Computed values

When SrScZn2 in #123 is calculated with r2SCAN, the CIE 1976 lightness is 77, the CIELAB a* is 2, the b* is -2 and the chroma in the CIE L*a*b* colour space is 3.

When ThRu3B2 in #191 is calculated with r2SCAN, the CIE 1976 lightness is 76, the CIELAB a* is -2, the b* is 4 and the chroma in the CIE L*a*b* colour space is 4.

We ran r2SCAN on ordered Mg0.25Zn0.75Au in #123 and found that its CIE 1976 lightness is 88, its CIELAB a* is 2, its b* is -6 and its chroma in the CIE L*a*b* colour space is 6.

When LaYNi2Ge2 in #164 is calculated with r2SCAN, the CIE 1976 lightness is 74, the CIELAB a* is 10, the b* is 9 and the chroma in the CIE L*a*b* colour space is 13.

When SrAg3In4 in #123 is calculated with r2SCAN, the CIE 1976 lightness is 87, the CIELAB a* is 0.00, the b* is 0.00 and the chroma in the CIE L*a*b* colour space is 0.00.

We ran r2SCAN on Ba2Mg3AlSn4 in P-4m2 and found that its CIE 1976 lightness is 77, its CIELAB a* is -2, its b* is -5 and its chroma in the CIE L*a*b* colour space is 6.

We ran r2SCAN on GdMg2Ag in #225 and found that its CIE 1976 lightness is 75, its CIELAB a* is 3, its b* is -4 and its chroma in the CIE L*a*b* colour space is 5.

When ScNbSnC in #187 is calculated with r2SCAN, the CIE 1976 lightness is 77, the CIELAB a* is -2, the b* is 7 and the chroma in the CIE L*a*b* colour space is 7.

We ran r2SCAN on Rh in P63/mmc and found that its CIE 1976 lightness is 92, its CIELAB a* is 0.00, its b* is 2 and its chroma in the CIE L*a*b* colour space is 2.

When Y6BiAs2S3 in #12 is calculated with r2SCAN, the CIE 1976 lightness is 56, the CIELAB a* is -2, the b* is -8 and the chroma in the CIE L*a*b* colour space is 9.

When Co2Al2Ge in #164 is calculated with r2SCAN, the CIE 1976 lightness is 70, the CIELAB a* is 3, the b* is 7 and the chroma in the CIE L*a*b* colour space is 8.

We ran r2SCAN on Ca2Au2AsP in P-6m2 and found that its CIE 1976 lightness is 75, its CIELAB a* is -2, its b* is 4 and its chroma in the CIE L*a*b* colour space is 5.

When Y3Te2S2 in #12 is calculated with r²SCAN+rVV10, the CIE 1976 lightness is 56, the CIELAB a* is -7, the b* is -3 and the chroma in the CIE L*a*b* colour space is 8.

We ran r2SCAN on Hf5Zn in P4/mmm and found that its CIE 1976 lightness is 77, its CIELAB a* is -1, its b* is 4 and its chroma in the CIE L*a*b* colour space is 4.

When SrAu2ZnSi in #119 is calculated with r2SCAN, the CIE 1976 lightness is 83, the CIELAB a* is -2, the b* is -6 and the chroma in the CIE L*a*b* colour space is 6.

We ran r2SCAN on Ta3Ru4Sn in #47 and found that its CIE 1976 lightness is 79, its CIELAB a* is -3, its b* is -1 and its chroma in the CIE L*a*b* colour space is 3.

When Ti5Rh6Cu in #71 is calculated with r2SCAN, the CIE 1976 lightness is 77, the CIELAB a* is 1, the b* is -3 and the chroma in the CIE L*a*b* colour space is 4.

When Pt5GeAs in #123 is calculated with r2SCAN, the CIE 1976 lightness is 84, the CIELAB a* is -2, the b* is 1 and the chroma in the CIE L*a*b* colour space is 2.

When AgZnIn2 in #38 is calculated with r2SCAN, the CIE 1976 lightness is 93, the CIELAB a* is 0.00, the b* is 0.00 and the chroma in the CIE L*a*b* colour space is 1.

When Pd7ZnSb2Te2 in #139 is calculated with r2SCAN, the CIE 1976 lightness is 84, the CIELAB a* is 3, the b* is 4 and the chroma in the CIE L*a*b* colour space is 5.

When SrNi3Zn2 in #191 is calculated with r2SCAN, the CIE 1976 lightness is 80, the CIELAB a* is 3, the b* is 13 and the chroma in the CIE L*a*b* colour space is 13.

We ran r2SCAN on BaIrAl2 in #160 and found that its CIE 1976 lightness is 78, its CIELAB a* is 5, its b* is 7 and its chroma in the CIE L*a*b* colour space is 8.

When Y3RuIn5 in P-62m is calculated with r2SCAN, the CIE 1976 lightness is 76, the CIELAB a* is -1, the b* is 0.00 and the chroma in the CIE L*a*b* colour space is 1.

When Pd12AgSn3 in #123 is calculated with r2SCAN, the CIE 1976 lightness is 83, the CIELAB a* is -1, the b* is 2 and the chroma in the CIE L*a*b* colour space is 2.

When Nb2IrS6 in #12 is calculated with r²SCAN+rVV10, the CIE 1976 lightness is 65, the CIELAB a* is -3, the b* is -4 and the chroma in the CIE L*a*b* colour space is 5.

When La6ScMg5 in Cmmm is calculated with r2SCAN, the CIE 1976 lightness is 81, the CIELAB a* is 4, the b* is 0.00 and the chroma in the CIE L*a*b* colour space is 4.

We ran r2SCAN on Ta5Ga4 in #193 and found that its CIE 1976 lightness is 77, its CIELAB a* is 2, its b* is 5 and its chroma in the CIE L*a*b* colour space is 5.

When Mg6Ga2Al in #12 is calculated with r2SCAN, the CIE 1976 lightness is 94, the CIELAB a* is 0.00, the b* is -1 and the chroma in the CIE L*a*b* colour space is 1.

We ran r2SCAN on Sc3CoRu2Sn3 in P-62m and found that its CIE 1976 lightness is 74, its CIELAB a* is 2, its b* is -3 and its chroma in the CIE L*a*b* colour space is 4.

When CaSc4Al5 in #123 is calculated with r2SCAN, the CIE 1976 lightness is 81, the CIELAB a* is -1, the b* is 2 and the chroma in the CIE L*a*b* colour space is 2.

We ran r2SCAN on HfNi4Ga in #216 and found that its CIE 1976 lightness is 78, its CIELAB a* is 1, its b* is -1 and its chroma in the CIE L*a*b* colour space is 1.

We ran r2SCAN on Ba2Pd4AuSn3 in #115 and found that its CIE 1976 lightness is 77, its CIELAB a* is 2, its b* is 11 and its chroma in the CIE L*a*b* colour space is 11.